Simulation summary

[HSE06] F on O's site in amorphous InGaZnO4 of low density (5.24 g/cm³), at an O site originally bonded to Ga at 1.91 Å, Zn at 1.95 Å, In at 2.17 Å (remark: a learned potential made the glass; not checked against measurements; one site in one model): Fermi level, counted upwards from the conduction band minimum, at which the ion takes two electrons and parts into a neutral O vacancy and a distant ion (charge +1) = 0.25 eV